Computed values

Formula & Space group & Case & Functional & Remark & Electron effective mass [m_0] \\
\hline
Se1 Sn2 Te1 & Cm, #8 & uniaxial strain ∥ [100]: -1% & MS0 & - & 0.16 \\
Na3 O4 P1 & I4̄2m, #121 & - & DFT (r2SCAN) & - & 0.51 \\
Y2CuAgO4 & P-6m2 & - & DFT (PBEsol) & - & 0.77 \\
O6 Sr3 W1 & C2/m, #12 & +1% equibiaxial strain in (010) & hybrid DFT (HSE06) & - & 0.92 \\
Bi2 Ni1 Ru1 Ti2 & I4̄2d, #122 & -0.8% equibiaxial strain in (001) & DFT (PBEsol) & - & 0.90 \\
Be6 Cd1 Hg1 Se8 & F4̄3m, #216 & - & DFT (LDA) & - & 0.15 \\
Al1 Ga1 S1 Se1 Te1 & Pc, #7 & - & GLLB-SC & doubtful & 0.68 \\
N1 Se1 & P2₁/c, #14 & - & r2SCAN+D3(BJ) & - & 0.66 \\
Br4 K1 Sb1 & C2/m, #12 & - & TASK & doubtful & 0.73 \\
Al1 Cl6 Sc1 & - & two-dimensional crystal, under an in-plane biaxial strain of +1.5% & DFT (r2SCAN) & - & 2.05 \\
C3H20N4O10 & Fmm2 & at 3 GPa & HSE06+D3(BJ) & - & 0.65 \\
C7H10Se5 & P1 & - & DFT (r2SCAN) & doubtful & 3.58 \\
2H-MoTe₂ & P6₃/mmc, #194 & -0.75% equibiaxial strain in (112̄0) & DFT (LDA) & doubtful & 0.43 \\
C₂H₃N₅O₂ & P2₁2₁2₁, #19 & - & HSE06+D3(BJ) & doubtful & 7.16 \\
chalcopyrite CuAlTe₂ & - & uniaxial strain ∥ [001]: -0.75% & PBEsol+D3 & - & 0.10 \\
Cu2 Na1 S4 V1 & P4̄2m, #111 & - & hybrid DFT (HSE06) & doubtful & 2.85 \\
C₈H₁₀N₂O₆ & P1, #1 & - & rVV10 & doubtful & 4.93 \\
C₄H₄N₆S₂ & C2/c, #15 & under 8 GPa & rVV10 & doubtful: two programs disagree under rVV10 & 2.72 \\
beta-KrF₂ & P4₂/mnm, #136 & under 4 GPa & rVV10 & - & 0.78 \\
Ag1 Cl6 Co1 Na2 & P3̄m1, #164 & - & WC & - & 1.53 \\
Bi1 O6 Sr1 Ta1 & P312, #149 & - & LMBJ & - & 0.81 \\
Au1 C1 N1 O1 & Cmcm, #63 & under 8 GPa & GLLB-SC & - & 1.09 \\
GeH3BCl5NSi & P21/m & - & rVV10 & - & 2.30 \\
Ca1 F1 H1 & Pmmn, #59 & - & vdW-DF-C09 & - & 0.71 \\